Computed values

An In atom (neighbours O at 2.11, 2.20, 2.22 and 2.49 Å; nearest metal Zn at 2.80 Å; 3.05 Å from the defect) with the most spin in its sphere at an O vacancy holding one H (charge 0; as H on metal; the missing O was bonded to 2 In and 2 Zn; nearest metals Zn at 1.7 Å, Zn at 1.7 Å, In at 2.7 Å, Ga at 3.0 Å and In at 3.2 Å) in a-InGaZnO4 (cooling rate 270 K/ps) was studied in DFT (r2SCAN) (remark: not checked against measurements; a learned potential made the glass; the structure isn't a minimum in HSE06; it may ionize in a larger cell; this method's Ga and In couplings were 30 to 70% too small in two measured radicals; the isotropic part lacks core polarization; this form is never the stable one in HSE06), where its A_iso(¹¹⁵In) equals 5696 MHz, its smallest-magnitude principal value of the ¹¹⁵In hyperfine tensor equals 5615 MHz, its principal ¹¹⁵In hyperfine coupling constant of intermediate magnitude equals 5620 MHz and its ¹¹⁵In A-tensor principal value (largest by absolute value) equals 5852 MHz.

the reaction of [Ga(H2O)6]³⁺ with C2H4N4 in water to yield [Ga(C2H4N4)(H2O)5]³⁺ and H2O (ligand, in any protonation state: 3-amino-1,2,4-triazole) was studied in PBE0-D3(BJ)/SMD//B3LYP-D4 with 12 explicit outer waters (remark: the same calculation in ωB97M-V/SMD missed its lab check; the method's mean absolute error on like measurements is 2.2 log units), where its log10 of the complex formation constant at 25 °C equals 4.9.

the gas-phase dissociative electron attachment e⁻ + ZrCl → Zr + Cl⁻ was studied in r2SCAN-D4//ωB97X-D3(BJ) (remark: not checked against measurements; a ground state's spin is unsure; an atom's spin-orbit lowering may be too small), where its 0 K thermochemical limit for the reaction equals 1.52 eV.

Within rev-vdW-DF2, the band of the symmetric C-H stretch of CH3 bonded to C (2 modes per cell) at the reacting site after the step O-H* + Hf(NEtMe)4 → O-Hf(NEtMe)3* + HNEtMe on amorphous SiO2 with 4.1 OH/nm² (supercell cross-section 1.5 nm²) (remark: one small patch, and a learned potential made the glass; the product may have lower forms) is found to have an avg. bond length (stretching bonds) of 1.102 Å.

Within r2SCAN+rVV10, aniline adsorbed on Si(110), with one H on each top Si atom (1.25 nm² cell) (remark: not checked against measurements) is found to have an energy of molecular adsorption, with negative values meaning bound of -0.49 eV.

Sn on the Pb site in macedonite (lead titanate) was studied in r2SCAN with HSE06 band edges, where its most positive stable charge equals 2 e and its lowest value of q among the stable charge states equals 0.00 e.

The reaction Hthd → C11H19O2* + H* (in which further bonds part too; Hthd = 2,2,6,6-tetramethyl-3,5-heptanedione (enol)) on bare W(110) (1.48 nm² cell, gas at 10 Pa) was studied in transition-state theory on optB88-vdW//r2SCAN+rVV10 (remark: r2SCAN+rVV10 missed its lab check on sticking probabilities; other bonds change too), where its log10 of the site-normalised net rate (s⁻¹) at 150 °C, parallel reactions not considered equals 4.3, its log10 of the site-normalised net rate (s⁻¹) at 250 °C, parallel reactions not considered equals 4.2, its log10 of the site-normalised net rate (s⁻¹) at 350 °C, parallel reactions not considered equals 4.2 and its log10 of the site-normalised net rate (s⁻¹) at 450 °C, parallel reactions not considered equals 4.2.

Within ωB97X-D3(BJ), gaseous TaFCl3⁺ (singlet, cation of: trichlorofluorotantalum) is found to have an internuclear separation R(Ta–F) of 1.811 Å, a center–ligand internuclear distance R(Ta–Cl) of 2.201 Å, a Cl–Ta–Cl interatomic angle of 109 deg, a minimum Cl-Ta-F angle of 109 deg and a maximum bond angle θ(Cl-Ta-F) of 110 deg.

Within HSE06 on r2SCAN+rVV10 geometries, antipolar orthorhombic (Pbca) Hf0.5Zr0.5O2 with Dy on 12.5% of the cation sites and compensating vacancies on 3.12% of the O sites (stress-free, one quasi-random Hf14Zr14Dy4O62 cell) (remark: not checked against measurements; 4f levels left out) is found to have a calculated energy gap (counting any defect levels) of 5.3 eV.

the reaction Mo(CO)5* → Mo(CO)4* + CO* on Mo(110) was studied in r2SCAN+rVV10//rev-vdW-DF2 (remark: this method puts whole depositions too far uphill), where its reaction energy at infinite separation of the adsorbed species equals -0.69 eV.

Within r2SCAN+rVV10, the ligand transfer F* + AlCl(CH3)2 → CH3* + AlFCl(CH3), which hands CH3 to a top Al atom (originally bonded to 3 O and 3 F) on fluorinated (0001)-oriented alpha-phase Al2O3, fluorine areal density 15.3×10¹⁴ cm⁻² (1.37 nm^2 surface supercell) (remark: this method missed its lab check on barriers; a surface atom is also pulled from its site) is found to have an activation energy from the adsorbed state of 1.70 eV, a saddle-point energy relative to the separated reactants of 1.30 eV and a transition-state energy relative to the adsorbed products of 0.74 eV.

the gas-phase dissociative electron attachment e⁻ + FeH2(CO)2 → FeH(CO)2⁻ + H was studied in CCSD(T)//ωB97X-D3(BJ) (remark: not checked against measurements; some of this molecule's thresholds have a large triples correction), where its 0 K thermochemical limit for the reaction equals 0.78 eV.

the gas-phase ion-pair formation e⁻ + Sb(NMe2) → Sb⁻ + NMe2⁺ + e⁻ was studied in CCSD(T)//ωB97X-D3(BJ) (remark: not checked against measurements; a ground state's spin is unsure; the ion is taken intact, though it has a lower isomer), where its 0 K thermochemical limit for the reaction equals 9.76 eV.

Within r2SCAN+rVV10, a free-standing (111) slab of monoclinic (P21/c) HfO2 with 8 cation layers (no adsorbates) (remark: not checked against measurements) is found to have a diagonal component of the surface stress tensor along the 7.26 Å cell edge (tension positive) of 4.87 N/m, a transverse surface stress (90° to the 7.26 Å cell axis, tensile > 0) of 2.15 N/m and a magnitude of the shear component of the surface stress along the 7.26 Å axis of 1.43 N/m.

Within DFT (LDA), perovskite BaZrO3 with 1 Ca for Ba in 8 formula units (stress-free, space group Pm, pseudocubic axes a ≤ b ≤ c, single domain at 0 K and fixed strain) (remark: the same calculation in r2SCAN+rVV10 missed its lab check; the cell is polar, so this may be a frozen ferroelectric's response) is found to have a mean zero-frequency dielectric permittivity ε(0) of 43.5, a static relative permittivity along the a axis of 44.6, a static relative permittivity along the b axis of 46.3 and a static permittivity parallel to the c axis of 39.6.

wurtzite AlN with Ca on 12.5% of the cation sites and Si on 12.5% of the cation sites (stress-free, one quasi-random Al36Ca6Si6N48 cell, uniform polarization reversal through the layered hexagonal structure) was studied in r2SCAN+rVV10 (remark: this method missed its lab check; real films switch at far lower fields), where its theoretical intrinsic coercivity from the steepest slope of the polarization-reversal path, forward equals 35.0 MV/cm and its backward intrinsic coercive field (maximum-slope estimate from the switching path) equals 34.2 MV/cm.

A lattice vacancy in aluminum (Al) was studied in DFT (r2SCAN) (remark: the same calculation in PBEsol missed its lab check), where its principal value of the isotropic elastic dipole tensor, P (positive = expansive) equals -2.3 eV.

The reaction [C2H3O2]* + Ru(tmm)(CO)3 → [C2H3O2]Ru(tmm)(CO)2* + CO (Ru(tmm)(CO)3 = tricarbonyl(trimethylenemethane)ruthenium) at a full inhibitor layer of acetic acid (bound by AcOH + OH* → C2H3O2* + H2O; 4.1 per nm²) on amorphous TiO2 with 4.1 OH per nm² (1.46 nm² cell, gas at 10 Pa) was studied in transition-state theory on HSE06-D3(BJ)//r2SCAN+rVV10 (remark: not checked against measurements; an unconfirmed saddle; one patch of a glass that a learned potential made; with estimated vibrations), where its log10 of the rate constant from the adsorbed state in s⁻¹ at 250 °C equals -6.2.

The etch step (*Ge)(*GeH)(*Si)SiH + HF(g) → (*Ge)(*Si)SiHF + *GeH2 (HF breaking the Si-Ge dimer bond) on Si0.5Ge0.5(100)-2×1 capped with one H per dimer atom (initial Si site coordination: 1 H at 1.49 Å + 1 Si at 2.36 Å + 2 Ge at 2.40/2.45 Å, A_cell = 1.22 nm²) was studied in RPBE//r2SCAN+rVV10 (remark: not checked against measurements; one random arrangement of the alloy), where its adsorption energy of the reactant in the initial state, negative when bound equals 0.04 eV and its reaction energy relative to the separated reactants equals -0.71 eV.

the gas-phase dissociative electron attachment e⁻ + SeMe(NHMe) → Se(NHMe) + CH3⁻ was studied in PBE0-D3(BJ)//ωB97X-D3(BJ) (remark: not checked against measurements), where its 0 K thermochemical limit for the reaction equals 2.29 eV.

V_O + H near the interface of a-HfO2 on a-In3GaZn2O8 (z = 0.5 Å into amorphous In3GaZn2O8, with z = 0 at interface 2) was studied in hybrid DFT (HSE06) (remark: one site in one model), where its total spin moment in charge state +1 equals 0.00 μ_B, its shortest bond length of the H atom, to Zn, charge state +1 equals 1.672 Å and its Q(H) from IAO analysis, charge state +1 equals -0.42 e.

Within optB88-vdW//rev-vdW-DF2, CCHCHCHCH(C)O(a) → CHCHCHC(a) + CCHO(a) on the ruthenium (10-11) surface (remark: not checked against measurements) is found to have a reaction energy at infinite separation of the adsorbed species of -0.88 eV.

Within RPBE on r2SCAN geometries, amorphous Ru37Ta37N26 with one Ru atom replaced by Na (site-averaged) (remark: not checked against measurements; a learned potential made the glass; only 2 sites gave a value) is found to have a substitutional defect formation energy (bulk Na and bulk Ru reservoirs) of 2.20 eV.

oxygen vacancy near the SiO2/Si(001) interface (site in the amorphous SiO2 film, 0.6 Å off interface 2, CN = 2 (Si)) was studied in hybrid DFT (HSE06) (remark: one site in one model; one charge is only metastable; this method missed its lab check), where its (+2/+1) charge transition level above the Si VBM equals -0.23 eV, its distance of the (+2/+1) trap level below EC of Si equals 1.36 eV, its ε(+2/+1) − E_VBM, a-SiO2 equals 3.62 eV, its conduction band minimum of amorphous SiO2 minus the (+2/+1) charge transition level equals 3.85 eV, its (+2/0) charge transition level above the Si VBM equals -0.92 eV and its distance of the (+2/0) trap level below EC of Si equals 2.04 eV.

Within LAK on r2SCAN geometries, an H atom (neighbours Ga at 1.60 Å (which has 3 O), Ga at 2.05 Å (4 O); nearest O at 2.52 and 2.69 Å) at an O vacancy holding one H (charge 0; as H on metal; the missing O was bonded to 2 In and 2 Ga; nearest metals Ga at 1.9 Å, Ga at 2.1 Å, In at 2.2 Å, In at 2.6 Å and Ga at 3.4 Å) in amorphous In-Ga oxide (In:Ga = 2:1) (remark: a learned potential made the glass; it may ionize in a larger cell; this form is never the stable one in HSE06) is found to have an integrated s spin density within the atom's PAW sphere of 0.007 electrons.

Within B2GP-PLYP-D3(BJ)//ωB97X-D3(BJ), gaseous MnO3Cl (name: chlorotrioxomanganese) (remark: not checked against measurements; spin-contaminated; an electronic state is unsure) is found to have an anion VDE of 4.08 eV.

Interstitial O in gallium arsenide (GaAs) (lowest-energy configuration for each charge state) was studied in DD-r2SCAN, where its P_min (q = 0), lowest principal value of the elastic dipole tensor Pij (P > 0 for expansion) equals 2.5 eV, its second-largest principal component of the elastic dipole tensor for charge state 0 (positive if the defect expands the lattice) equals 2.7 eV and its largest principal value of the elastic dipole tensor in charge state 0 (positive for lattice expansion) equals 13.3 eV.

An O atom (bonded to 3 In; 2.69 Å from the defect) at an O vacancy (charge 0; the missing O was bonded to 4 In; nearest metals In at 1.8 Å, In at 2.0 Å, In at 2.6 Å, In at 3.0 Å and In at 3.7 Å) in amorphous In2O3 (a-In2O3) was studied in LAK on r2SCAN geometries (remark: such values missed their lab check; a learned potential made the glass; it may ionize in a larger cell), where its ¹⁷O quadrupolar coupling constant C_Q equals 5.81 MHz.

Within r2SCAN with semicore states, a Ga atom (bonded to 4 O at 1.81 to 1.96 Å) in amorphous Ga-Zn oxide (Ga:Zn = 5:1) (defect-free, quenched sample 1) (remark: such values missed their lab check; a learned potential made the glass) is found to have a ⁷¹Ga QCC (C_Q) of 18.2 MHz.

Interstitial Ti in beta-silicon nitride (charge 0, spin 1, about Ci symmetry, nucleus: N with 3 Si at 1.73 to 1.74 Å, 3.29 Å from the atom with the most spin, mean of 2 alike) was studied in r2SCAN on HSE06 geometries (remark: this charge is never the stable one), where its ¹⁴N quadrupole coupling constant e²qQ/h equals -2.29 MHz and its integrated spin magnetization in the atom's Voronoi volume equals 0.031 electrons.

Within DFT (r2SCAN), rock salt GaN with Zn on 8.33% of the cation sites and Hf on 8.33% of the cation sites (stress-free, one quasi-random Ga40Zn4Hf4N48 cell) (remark: not checked against measurements) is found to have an a lattice parameter of 4.268 Å.

thermal ALD of Rh on Rh(211) using Rh(acac)(CO)2 and O2 (doses: 10 Pa for 2 s then 100 Pa for 10 s, with 5 s purges, acac: acetylacetonate) was studied in a mean-field microkinetic model on RPBE//rev-vdW-DF2 (worse than guessing on published processes) (remark: this model missed its lab check; every site acts as a step edge in the model; the precursor already loosens a ligand as it lands; the model has no sink for the precursor's carbon, so any that stays limits growth; saturation is unsure, as dense layers rebuild the surface), where its lower bound of the atomic layer deposition temperature window, scanned over 50–400 °C equals 150 °C.